Task: estimate the HSE06 result for the H_i defect in silicon (charge 0, spin 1/2, about D3d symmetry, nucleus: Si with 1 H at 1.62 Å and 3 Si at 2.32 Å, with the most spin, mean of 2 alike) (remark: this charge is never the stable one; probably depends on the cell's size; the isotropic part lacks core polarization).
Answer: isotropic ²⁹Si hyperfine coupling a -96.9 MHz and axial ²⁹Si hyperfine coupling b (A∥ = a + 2b) -22.5 MHz

Task: estimate the ωB97M-V//ωB97X-D3(BJ) result for the gas-phase ion-pair formation e⁻ + AsPhCl2 → AsPhCl⁺ + Cl⁻ + e⁻ (remark: not checked against measurements).
Answer: thermochemical threshold energy at 0 K 7.16 eV

Task: estimate the DD-r2SCAN result for the Bi_Si defect in α-quartz silica in P3_221, #154 (spin magnetic moments of 0 and 1 μB in charge states +1 and 0, respectively) (remark: such values missed their lab check).
Answer: relaxation energy (charge +1, from the geometry of charge 0) 1.70 eV and relaxation energy (charge 0, from the geometry of charge +1) 1.45 eV

Task: estimate the PBEsol ΔSCF on HSE06 geometries result for an O atom (bonded to 2 Hf at 2.08 Å and 1 La at 2.57 Å; 0.3 Å into the amorphous La2O3 from the interface) in a stack of amorphous La2O3 on amorphous HfO2 (remark: atoms' shifts narrowly missed their lab check; one small model of the interface).
Answer: core-level O 1s binding-energy shift (relative to the mean line inside the amorphous La2O3) 0.84 eV, initial-state part of the O 1s shift (relative to the mean line inside the amorphous La2O3) 0.67 eV and final-state (screening) part of the O 1s shift (relative to the mean line inside the amorphous La2O3) 0.17 eV

Task: estimate the ωB97M-V//ωB97X-D3(BJ) result for the gas-phase dissociative ionization e⁻ + SnCl(OH)2 → SnCl(OH) + OH⁺ + 2 e⁻ (remark: not checked against measurements).
Answer: thermochemical threshold energy at 0 K 14.72 eV

Task: estimate the LAK on r2SCAN geometries result for a Zn atom (bonded to 4 O; 2.32 Å from the defect) at interstitial H (charge +1; as a hydroxyl; nearest metals Zn at 2.3 Å, Zn at 2.4 Å, In at 2.6 Å, In at 2.6 Å and In at 2.8 Å) in amorphous indium gallium zinc oxide with an atomic ratio of In:Ga:Zn = 3:1:2 (remark: such values missed their lab check; a learned potential made the glass).
Answer: quadrupole coupling C_Q of ⁶⁷Zn -12.6 MHz

Q: What does HSE06 on r2SCAN geometries give for an O atom (bonded to 1 In and 2 Ga; 3.84 Å from the defect) at an O vacancy holding two H (charge +2; as one H on metal and a hydroxyl; the missing O was bonded to 1 In and 2 Ga; nearest metals Ga at 1.6 Å, In at 2.1 Å, Ga at 2.7 Å, Ga at 3.0 Å and In at 3.2 Å) in amorphous indium gallium oxide with an atomic In:Ga ratio of 1:1 (remark: such values missed their lab check; a learned potential made the glass)?
A: The quadrupole coupling C_Q of ¹⁷O is 5.03 MHz.

Task: estimate the HISS result for F_i in a-Ga-Zn-O (Ga:Zn = 5:1) (fluoride site at q = -1, F–Ga bond lengths 2.08 and 2.13 Å, Fermi level at the CBM, referenced to ½F2) (remark: a learned potential made the glass; not checked against measurements; one site in one model).
Answer: formation energy (charge -1) -4.56 eV

Task: estimate the ωB97M-V//PBE0-D3(BJ) result for the gas-phase reaction [BH2(OtBu)]2 → 2 BH2(OtBu) (remark: not checked against measurements).
Answer: dissociation enthalpy at 298 K 50.4 kJ/mol, Gibbs energy of reaction at 298 K and 1 bar -11 kJ/mol, Gibbs energy of reaction at 500 K and 1 bar -56 kJ/mol and Gibbs energy of reaction at 700 K and 1 bar -99 kJ/mol

Task: estimate the r2SCAN+rVV10 result for MoO2Cl2 adsorbed on a full inhibitor layer of (diethylamino)trimethylsilane (bound by SiMe3(NEt2) + H* → SiC3H9* + C4H11N; 2.7 per nm²) on a-Al2O3 (7.2 OH/nm²) (1.11 nm² surface unit cell) (remark: one patch of a glass that a learned potential made; the slab has a lower form).
Answer: shortest distance from the molecule's O to the surface's Al 2.06 Å, height of the precursor's Mo above the undisturbed layer's top heavy atom -0.9 Å and net Bader charge of the adsorbed molecule -0.05 e

Task: estimate the ωB97M-V/SMD//B3LYP-D4 with 12 explicit outer waters and a learned potential's vibrations result for the aqueous conversion of [Ag(NO3)(H2O)3] (tetrahedral, singlet, ligand bound by 1 O) to [Ag(NO3)(H2O)2] (T-shaped, singlet, ligand bound by 1 O) (balanced by liquid water; ligand, in any protonation state: nitrate) (remark: not checked against measurements; unsure by about 10 kJ/mol).
Answer: standard Gibbs energy change at 25 °C 22.0 kJ/mol

Task: estimate the r2SCAN+rVV10 result for structurally rearranged fluorine-bearing amorphous HfO2 with 3.3 oxygen atoms per square nanometer each replaced by 2 F (surface unit cell of 1.20 nm²) (remark: a rebuilt layer, which a real surface needn't reach; one patch of a glass that a learned potential made; the slab may be too thin).
Answer: number of broken back bonds in the cell 5